Calculated properties

At the r²SCAN level, Pt3Ga2Bi in Cmcm, No. 63 shows a CIE 1976 lightness of 81, a redness (a*) of 1, a CIE b* of 4 and a CIE 1976 a,b chroma of 4.
At the r²SCAN level, inverse perovskite Nd3InN shows a CIE 1976 lightness of 80, a redness (a*) of 2, a CIE b* of 6 and a CIE 1976 a,b chroma of 6.
At the r²SCAN level, La4Sb3O4 in Amm2 shows a CIE 1976 lightness of 64, a redness (a*) of -10, a CIE b* of -8 and a CIE 1976 a,b chroma of 13.
According to r²SCAN, Ti3NbIn2C2 in P3m1, No. 156 has a CIE 1976 lightness of 76, a redness (a*) of 0.00, a CIE b* of 1 and a CIE 1976 a,b chroma of 1.
At the r²SCAN level, A15 V3Al shows a CIE 1976 lightness of 80, a redness (a*) of -2, a CIE b* of 2 and a CIE 1976 a,b chroma of 3.
According to r²SCAN, Gd3NiSi2 in Pnma, No. 62 has a CIE 1976 lightness of 73, a redness (a*) of 1, a CIE b* of 2 and a CIE 1976 a,b chroma of 2.
According to r²SCAN, CaZn9Al2 in I41/amd, No. 141 has a CIE 1976 lightness of 89, a redness (a*) of 0.00, a CIE b* of -1 and a CIE 1976 a,b chroma of 1.
According to r²SCAN, Mg2Pt8Sb in P4/mmm has a CIE 1976 lightness of 86, a redness (a*) of 1, a CIE b* of 2 and a CIE 1976 a,b chroma of 2.
According to r²SCAN, PdPt4Au4 in I4/mmm, No. 139 has a CIE 1976 lightness of 84, a redness (a*) of 1, a CIE b* of 5 and a CIE 1976 a,b chroma of 5.
According to r²SCAN, Sc5HfZn4 in P4/mmm, No. 123 has a CIE 1976 lightness of 74, a redness (a*) of 0.00, a CIE b* of 0.00 and a CIE 1976 a,b chroma of 0.00.
According to r²SCAN, Rh3AuZn4 in Pmmm has a CIE 1976 lightness of 79, a redness (a*) of 0.00, a CIE b* of 2 and a CIE 1976 a,b chroma of 2.
According to r²SCAN, RhSe2 in Pnnm has a CIE 1976 lightness of 72, a redness (a*) of 0.00, a CIE b* of -4 and a CIE 1976 a,b chroma of 4.
According to r²SCAN, La2Mg3Ni2Ga in Cm has a CIE 1976 lightness of 81, a redness (a*) of -1, a CIE b* of 1 and a CIE 1976 a,b chroma of 1.
According to r²SCAN, Y2FeZnC in P4/mmm, No. 123 has a CIE 1976 lightness of 77, a redness (a*) of -2, a CIE b* of -1 and a CIE 1976 a,b chroma of 3.
According to r2SCAN+rVV10, In2Se in P63/mmc, No. 194 has a CIE 1976 lightness of 80, a redness (a*) of -1, a CIE b* of -2 and a CIE 1976 a,b chroma of 2.
At the r²SCAN level, Pt4Cu5Ag in Pmmm shows a CIE 1976 lightness of 82, a redness (a*) of 0.00, a CIE b* of 5 and a CIE 1976 a,b chroma of 5.